First-principles data

Within r2SCAN, an O atom (bonded to 3 Ga; 3.37 Å from the defect) at interstitial H (charge -1; as a hydroxyl; nearest metals Ga at 2.5 Å, Ga at 2.6 Å, Ga at 2.9 Å, Ga at 3.2 Å and Ga at 3.2 Å) in Ga$_{2}$O$_{3}$ (amorphous) (remark: not checked against measurements; a learned potential made the glass; it may ionize in a larger cell; metals trap two of the electrons; without the cell's charged background, about 0.2 eV higher per unit of positive charge; with the core hole its sign may differ) is found to have an O 1s BE shift (initial state only) vs. mean O BE of the defect-free film of -0.38 eV and an O 1s BE shift (initial state only, same atom, defective minus pristine) of 0.03 eV. An O atom (bonded to 1 In and 3 Zn; 3.58 Å from the defect) at interstitial H (charge -1; as a hydroxyl; nearest metals Zn at 2.5 Å, In at 2.5 Å, Zn at 2.6 Å, In at 2.7 Å and Zn at 2.7 Å) in amorphous In-Zn oxide (In:Zn = 1:3) was studied in r2SCAN (remark: not checked against measurements; a learned potential made the glass; it may ionize in a larger cell; metals trap two of the electrons, and in HSE06 such forms are almost never as stable as charge +1; without the cell's charged background, about 0.2 eV higher per unit of positive charge; with the core hole its sign may differ), where its O 1s BE shift (initial state only) vs. mean O BE of the defect-free film equals -0.35 eV and its O 1s BE shift (initial state only, same atom, defective minus pristine) equals -0.09 eV. Within r2SCAN, an O atom (bonded to 1 In, 1 Ga and 1 Zn; to 2 In, 1 Ga and 1 Zn without the defect; 2.81 Å from the defect) at an O vacancy holding two H (charge 0; as two H on metals; the missing O was bonded to 1 In and 2 Ga; nearest metals Ga at 2.0 Å, In at 2.1 Å, Ga at 2.5 Å, In at 3.0 Å and Ga at 3.4 Å) in amorphous 2:3:1 indium-gallium-zinc oxide (remark: not checked against measurements; a learned potential made the glass; with the core hole its sign may differ) is found to have an O 1s BE shift (initial state only) vs. mean O BE of the defect-free film of -0.20 eV and an O 1s BE shift (initial state only, same atom, defective minus pristine) of -0.20 eV. Within r2SCAN, an O atom (bonded to 3 In and 1 Zn; 2.72 Å from the defect) at interstitial H (charge -1; as a hydroxyl; nearest metals Zn at 2.2 Å, In at 2.3 Å, In at 2.4 Å, In at 2.6 Å and Zn at 2.7 Å) in amorphous indium zinc oxide with an atomic In:Zn ratio of 2:1 (remark: not checked against measurements; a learned potential made the glass; it may ionize in a larger cell; metals trap two of the electrons, and in HSE06 such forms are almost never as stable as charge +1; includes a lasting rearrangement of the glass; without the cell's charged background, about 0.2 eV higher per unit of positive charge; with the core hole its sign may differ) is found to have an O 1s BE shift (initial state only) vs. mean O BE of the defect-free film of -0.28 eV and an O 1s BE shift (initial state only, same atom, defective minus pristine) of -0.03 eV.